First-principles data

Calculations on the (101) surface of intermetallic CaCo2Sn2 [I4/mmm, No. 139] (slab thickness = 3.9 Å) with PBEsol+SOC yield an average DOS within approximately ±0.2 eV of the Fermi level of 1.104 states/eV per atom, a highest spin moment of any atom of 1.181 Bohr magnetons and a largest single-atom μ_orb (magnitude) of 0.099 Bohr magnetons.
With DFT (LDA), we obtain for a (10-10)-oriented film of intermetallic YAgSn (about 8 Å thick, with gold in place of the outermost silver) an average DOS within approximately ±0.2 eV of the Fermi level of 0.632 states/eV per atom.
Calculations on the (100) surface of TaNb2Ge2 [P4/mbm] (6.8 Å film) with HSEsol yield an average DOS within approximately ±0.2 eV of the Fermi level of 0.639 states/eV per atom.
Calculations on the (11-20) surface of intermetallic BaMg2Ag2Ga2 [R-3m, No. 166] (slab thickness = 11.3 Å) with DFT-r2SCAN (remark: doubtful) yield an average DOS within approximately ±0.2 eV of the Fermi level of 0.539 states/eV per atom.